DFT results

Na2ScF5 in No. 63; r²SCAN; Sc 3d orbital occupancy per atom: 1.0; barycentre of the filled part of the Sc 3d band referenced to the valence band edge E<sub>v</sub>: -1.88 eV; F 2p orbital occupancy per atom: 5.7; barycentre of the filled part of the F 2p band referenced to the valence band edge E<sub>v</sub>: -1.10 eV
monoclinic Pt<sub>4</sub>Pd<sub>2</sub>Nb in C2/m, no. 12; r²SCAN; ⟨q<sub>Bader</sub>⟩(Nb): 1.67 e; ⟨q<sub>Bader</sub>⟩(Pd): -0.20 e; ⟨q<sub>Bader</sub>⟩(Pt): -0.32 e
monoclinic C<sub>6</sub>H<sub>4</sub>Cl<sub>2</sub>N<sub>2</sub>NiO in P2/c, no. 13; r2SCAN+rVV10; N 2p orbital occupancy per atom: 3.2; barycentre of the filled part of the N 2p band referenced to the valence band edge E<sub>v</sub>: -5.63 eV; H 1s orbital occupancy per atom: 0.7; barycentre of the filled part of the H 1s band referenced to the valence band edge E<sub>v</sub>: -5.93 eV; Cl 3p orbital occupancy per atom: 5.6; barycentre of the filled part of the Cl 3p band referenced to the valence band edge E<sub>v</sub>: -2.08 eV
tetragonal Au<sub>4</sub>AgSr<sub>2</sub>Sb<sub>3</sub> in P-4m2, no. 115; r2SCAN+rVV10; Ag 4d orbital occupancy per atom: 9.9; Ag 4d-band center vs. E<sub>F</sub> (occupied states): -4.79 eV; Au 5d orbital occupancy per atom: 9.7; Au 5d-band center vs. E<sub>F</sub> (occupied states): -5.09 eV; Sb 5s orbital occupancy per atom: 1.8; Sb 5s-band center vs. E<sub>F</sub> (occupied states): -9.98 eV
monoclinic Ir<sub>2</sub>Mn in Cm, no. 8; r²SCAN; E<sub>form</sub>: -0.28 eV per atom
monoclinic GaZnBa in C2/m, no. 12; r²SCAN; Zn–Ga nearest-neighbor distance: 2.58 Å; Ba–Ga nearest-neighbor distance: 3.46 Å
triclinic In<sub>2</sub>Zn<sub>3</sub>O<sub>6</sub> in P1, no. 1; r²SCAN; average volume per atom: 12.6 Å³/atom
trigonal MnZn<sub>4</sub>Te<sub>5</sub> in P3m1, no. 156; r2SCAN+rVV10; energy above the convex hull: 16 meV per atom; crystal binding energy relative to isolated atoms: 2.80 eV per atom; crystallographic density D<sub>x</sub>: 5.53 g/cc; formation enthalpy with spin-orbit coupling: -0.516 eV per atom
rhombohedral GdFrPo<sub>2</sub> in R-3m, no. 166; r2SCAN+rVV10; V<sub>zz</sub>(Po): 0.37 ×10²¹ V/m²; η<sub>Q</sub>(Po): 0.22
Ag3Zn5 in Cmmm; r²SCAN; plasma frequency ω<sub>p</sub>: 8.40 eV; v<sub>F</sub>,rms: 14.0 ×10⁵ m/s; resistivity–mean free path product (ρλ): 10.0 ×10⁻¹⁶ Ω m²; lowest free-carrier plasma energy: 8.22 eV; largest principal value of ω<sub>p</sub>: 8.58 eV; product of bulk resistivity and mean free path (ρ<sub>0λ</sub>) along the optimal axis: 9.44 ×10⁻¹⁶ Ω m²
cubic Co<sub>2</sub>Nb<sub>4</sub>N in Fd-3m, no. 227; r²SCAN; spontaneous magnetization: 0.36 T; spin polarisation at the Fermi level: -74 %
monoclinic SnTiF<sub>6</sub> in P2/c, no. 13; r2SCAN+rVV10 shifted to the HSE06 gap; RI at 589 nm (vibration direction 12° from a): 1.70; refractive index n<sub>b</sub> at 589 nm: 1.71; n(589 nm) at 32° from c: 1.75
orthorhombic GdNiSO<sub>7</sub>H<sub>3</sub> in Pnma, no. 62; r2SCAN+U shifted to the HSE06 gap; optical absorption edge at 1 μm⁻¹ (direct transitions only): 5.75 eV; calculated absorption onset relative to the band gap: 0.11 eV; optical absorption edge at 10 μm⁻¹ (direct transitions only): 6.49 eV; direct-transition absorption coefficient α(589 nm): 0.00 per μm; theoretical maximum power conversion efficiency of a 0.5 μm thick solar cell from direct absorption: 0.0 %
orthorhombic AuPdAgO<sub>4</sub> in Imma, no. 74; r²SCAN; bandgap pressure coefficient α<sub>P</sub>: 21.5 meV/GPa; calculated ∂E<sub>g</sub>/∂(ln V): -2.62 eV; calculated a<sub>V</sub> (lowest direct gap): -3.10 eV; bulk modulus −V(∂P/∂V): 122 GPa
orthorhombic AgCaSrTe<sub>3</sub> in Cmcm, no. 63; r2SCAN+rVV10; Ag 4d orbital occupancy per atom: 9.8; Ag 4d-band center vs. E<sub>F</sub> (occupied states): -4.13 eV; Te 5s orbital occupancy per atom: 1.9; Te 5s-band center vs. E<sub>F</sub> (occupied states): -10.30 eV; Te 5p orbital occupancy per atom: 5.0; Te 5p-band center vs. E<sub>F</sub> (occupied states): -1.65 eV
tetragonal Ga<sub>5</sub>AgRu<sub>4</sub> in P4/mmm, no. 123; r²SCAN; mean imaginary dielectric constant ε₂ due to interband transitions at wavelengths of 800 to 2500 nm: 21
tetragonal Pd<sub>2</sub>SrAs<sub>2</sub> in P4/mmm, no. 123; r²SCAN; real part of the dielectric constant at a wavelength of 633 nm: 2.4; imaginary dielectric function ε<sub>2</sub>(633 nm): 12
orthorhombic AlZn<sub>2</sub>Pt<sub>3</sub>Zr<sub>3</sub> in Amm2, no. 38; r²SCAN; mean imaginary dielectric constant ε₂ due to interband transitions at wavelengths of 800 to 2500 nm: 32
monoclinic KSeH in P2<sub>1</sub>/m, no. 11; r2SCAN+rVV10; E<sub>form</sub>: -0.82 eV per atom [experimental value: KSeH (R-3m): formation enthalpy -35.9 kcal/mol, or -0.519 eV/atom (298 K)]
tetragonal Pt<sub>3</sub>Si in P4/mbm, no. 127; r²SCAN; E<sub>form</sub>: -0.47 eV per atom [experimental value: Pt3Si (phase not stated): formation enthalpy -0.546 eV/atom (298 K)]
Dy2AuAl6Si4 in No. 166; r²SCAN; perceptual lightness L*: 76; a* (CIELAB colour): 2; b*: 2; CIE 1976 a,b chroma: 3
triclinic Mo<sub>3</sub>Ca<sub>2</sub>O<sub>8</sub> in P-1, no. 2; r2SCAN+U; shear modulus μ: 48.5 GPa; E: 129 GPa; Poisson's ratio σ: 0.33; crystallographic density D<sub>x</sub>: 4.72 g/cc; bulk modulus −V(∂P/∂V): 123 GPa; elastic anisotropy index Aᵁ: 0.57
monoclinic CsAgSe<sub>2</sub>O<sub>8</sub> in C2/m, no. 12; r2SCAN + SOC; hole-band spin splitting: 0.00 meV; valence-band spin-splitting coefficient α: 0.00 eV Å; spin-orbit-induced spin splitting in the conduction band: 0.00 meV; conduction-band spin-splitting constant α: 0.00 eV Å
α-Al<sub>2</sub>BaGe<sub>2</sub>; HSE; calculated bandgap energy: 0.00 eV